Within r2SCAN meta-GGA, FeZn13 [C2/m] is found to have a DOS within ~0.4 eV of EF of 0.269 states/eV per atom.
Within HSE06 hybrid DFT, a neutral Ag antisite on the In site (Ag_{In}) (9-fold site) in gamma-brass Ag₉In₄ (52 atoms per supercell) is found to have a DOS within ~0.4 eV of EF of 0.178 states/eV per atom.
Within TM, the La-Y-Pt compound La₃YPt₈ [Cm] (remark: doubtful: the average over energy may be far from the value at the Fermi level itself, and can even change the other way) is found to have a DOS within ~0.4 eV of EF of 0.508 states/eV per atom.
A neutral Mo antisite on the Rh site (Mo_{Rh}) in Mo-Ir-Rh compound Mo₂IrRh [Pmm2] (32 atoms per supercell) was studied in DFT (PBEsol), where its DOS within ~0.4 eV of EF equals 0.817 states/eV per atom.
Within DFT-LDA, Na substituting for Pt (Na_{Pt}) in Pt-Al compound Pt₂Al₃ [P3̄m1] (1 of 18 replaced) is found to have a DOS within ~0.4 eV of EF of 0.204 states/eV per atom.
Hg substituting for In (Hg_{In}) in InCrO₂ (indium chromium oxide) [R3̄m] (1 of 7 replaced) was studied in r2SCAN meta-GGA, where its DOS within ~0.4 eV of EF equals 0.200 states/eV per atom, its spin polarisation in the vicinity of the Fermi level equals 84.55 %, its net spin magnetisation per cell equals 20.33 μB and its largest on-site spin moment equals 2.862 μB.
Within HSE06 hybrid DFT, a neutral Pd vacancy in Mg5PdZn2 [Fmmm] (32-atom cell) is found to have a DOS within ~0.4 eV of EF of 0.276 states/eV per atom.
FeRh₂Se₄ (iron rhodium selenide) [P1̄] was studied in HSE06 hybrid DFT, where its DOS within ~0.4 eV of EF equals 0.218 states/eV per atom and its largest on-site spin moment equals 2.073 μB.
Within OFR2, CaIrAl4Si2 [P4/mmm] is found to have a DOS within ~0.4 eV of EF of 0.216 states/eV per atom.
Zn substituting for Al (Zn_{Al}) in Ni-Cu-Al compound NiCuAl₂ [Fm3̄m] (1 of 16 replaced) was studied in DFT (PBEsol), where its DOS within ~0.4 eV of EF equals 0.253 states/eV per atom.
Within HSE12s, a neutral Ta antisite on the vanadium site (Ta_{V}) (site 3 of 4) in Hf-Ta-V compound HfTa₃V₈ [P3m1] (36 atoms per supercell) is found to have a DOS within ~0.4 eV of EF of 0.983 states/eV per atom.
Within DFT (PBEsol), Ir substituting for Ru in V2MoRu [P4/mmm] (1 in 8) is found to have a DOS within ~0.4 eV of EF of 0.713 states/eV per atom.
Within DFT (PBEsol), a neutral La vacancy in La2PdZn4Ga3 [P-4m2] (30-atom cell) is found to have a DOS within ~0.4 eV of EF of 0.460 states/eV per atom.
V₃SiC [Cmcm] was studied in AM05, where its DOS within ~0.4 eV of EF equals 0.624 states/eV per atom.
ordered Sc₇Hf₀.₅Ti₀.₅ [Amm2] was studied in r²SCAN+SOC, where its DOS within ~0.4 eV of EF equals 1.546 states/eV per atom.
Within rVV10, Co substituting for Pt (Co_{Pt}) (3-fold site) in Pt₂S₃ (platinum sulfide) [R3̄m] (1 of 12 replaced) is found to have a DOS within ~0.4 eV of EF of 0.290 states/eV per atom.
Within r2SCAN meta-GGA, TaNbAu [Ima2] is found to have a DOS within ~0.4 eV of EF of 0.843 states/eV per atom and a mixing energy relative to Nb₂Au and Ta₂Au in the I4/mcm structure of 0.800 meV atom⁻¹.
A neutral Si-on-Ge antisite (site 2 of 5) in Ge5Si4C [Imm2] (50-atom cell) was studied in r²SCAN+SOC (remark: doubtful: the average over energy may be far from the value at the Fermi level itself, and can even change the other way), where its DOS within ~0.4 eV of EF equals 0.054 states/eV per atom.
A neutral Pt-site vacancy (V_{Pt}) (site 2 of 3) in Pt₅PdTe₁₂ (platinum palladium telluride) [C2/m] (36 atoms per supercell) was studied in rev-vdW-DF2, where its DOS within ~0.4 eV of EF equals 0.386 states/eV per atom.
Within r²SCAN-L, PtTe₂ (platinum telluride) [P3̄m1] is found to have a DOS within ~0.4 eV of EF of 0.372 states/eV per atom.
Ta substituting for Sn (Ta_{Sn}) in Ti-Sn compound Ti₃Sn [Pm3̄m] (1 of 8 replaced) was studied in r2SCAN meta-GGA, where its DOS within ~0.4 eV of EF equals 1.252 states/eV per atom.
Within DFT (PBEsol), Hf substituting for Sc (Hf_{Sc}) in Sc-Cu-Ga compound ScCuGa₂ [P4/mmm] (1 of 8 replaced) is found to have a DOS within ~0.4 eV of EF of 0.467 states/eV per atom.
As substituting for Ge (As_{Ge}) in Cu2Sb-type MnAlGe [P4/nmm] (1 of 8 replaced) was studied in optPBE-vdW, where its DOS within ~0.4 eV of EF equals 0.570 states/eV per atom, its spin polarisation in the vicinity of the Fermi level equals -45.80 %, its net spin magnetisation per cell equals 13.06 μB and its largest on-site spin moment equals 1.660 μB.
Within DFT (PBEsol), LaSc2Ga2 [I4/mmm] is found to have a DOS within ~0.4 eV of EF of 1.034 states/eV per atom.
Within r2SCAN meta-GGA, ordered Sn₀.₂₅Ge₀.₇₅ [C2] is found to have a DOS within ~0.4 eV of EF of 0.033 states/eV per atom.
Ti substituting for Nb (Ti_{Nb}) in Nb-Co-Al compound NbCoAl [I4mm] (1 of 9 replaced) was studied in DFT (PBEsol), where its DOS within ~0.4 eV of EF equals 0.864 states/eV per atom, its net spin magnetisation per cell equals 0.000 μB and its largest on-site spin moment equals 0.000 μB.
Within DFT (PBEsol), Ge₄P₅N₃ [R3] is found to have a DOS within ~0.4 eV of EF of 0.216 states/eV per atom.
Within r2SCAN meta-GGA, Au substituting for Al (Au_{Al}) in AlB₂ (aluminum boride) [P6/mmm] (6.25% Au substitution) is found to have a DOS within ~0.4 eV of EF of 0.133 states/eV per atom.
Within HSE06 hybrid DFT, Zn substituting for Cu (Zn_{Cu}) in Zr-Rh-Cu compound ZrRh₂Cu [P4/mmm] (1 of 8 replaced) (remark: doubtful) is found to have a DOS within ~0.4 eV of EF of 0.430 states/eV per atom.
Ag substituting for Cu (Ag_{Cu}) in UCuAs₂ (uranium copper arsenide) [P4/nmm] (1 of 8 replaced) was studied in HSE06 hybrid DFT, where its DOS within ~0.4 eV of EF equals 0.321 states/eV per atom, its spin polarisation in the vicinity of the Fermi level equals 48.65 %, its net spin magnetisation per cell equals 18.18 μB and its largest on-site spin moment equals 2.150 μB.
Within HISS, a neutral Nb interstitial in Nb3C2 [R-3c] (40-atom cell) is found to have a DOS within ~0.4 eV of EF of 0.312 states/eV per atom.
Rh substituting for Ni (Rh_{Ni}) (14-fold site) in Ti-Ni compound Ti₃Ni₄ [R3̄] (1 of 16 replaced) was studied in r2SCAN meta-GGA, where its DOS within ~0.4 eV of EF equals 0.748 states/eV per atom.